DFT results

Li2Pd2H5 in P4/mmm; PBEsol; average volume per atom: 8.4 Å3/atom